Calculated properties

At the r2SCAN meta-GGA level, CdLiRbS$_2$ [I$\bar{4}$m2, tetragonal] shows an E$_f$ of -1.25 eV/atom.

At the HSE06 hybrid DFT level, NbTaTi$_2$C$_4$ [P4mm, tetragonal] shows an E$_f$ of -0.91 eV/atom.

At the r²SCAN+rVV10 level, BiSb$_3$S$_4$Se$_2$ [Cm, monoclinic] (remark: doubtful: it includes the strain energy of another functional's geometry) shows an E$_f$ of -0.34 eV/atom.

According to MACE-MPA-0 (machine-learned potential), SnCd4S2Te3 [R3m] has an E$_f$ of -0.41 eV/atom.

According to r²SCAN-L, AlGaTi [P4/nmm, tetragonal] (remark: doubtful: it includes the strain energy of another functional's geometry) has an E$_f$ of -0.34 eV/atom.

At the HSE06 hybrid DFT level, Ba$_5$Te$_3$SSe [Cm, monoclinic] shows an E$_f$ of -2.13 eV/atom.

According to HSE06 hybrid DFT, Sr$_4$BaN$_2$S$_2$ [C2/m, monoclinic] has an E$_f$ of -1.22 eV/atom.

At the r2SCAN meta-GGA level, Sn$_2$Ag$_2$LaSr [P$\bar{3}$m1, trigonal] shows an E$_f$ of -0.63 eV/atom.

According to PET-OMAD-S (machine-learned potential), AlTi$_2$ [I4/mmm, tetragonal] has an E$_f$ of -0.26 eV/atom.

At the DFT-LDA level, SnCs$_2$Cl$_4$Br$_2$ [I4/mmm, tetragonal] shows an E$_f$ of -1.84 eV/atom.

According to OFR2, Al$_8$YSr$_3$ [P3m1, trigonal] (remark: doubtful: it includes the strain energy of another functional's geometry) has an E$_f$ of -0.31 eV/atom.

According to r2SCAN meta-GGA, TiSnS4 [P2221] has an E$_f$ of -0.85 eV/atom.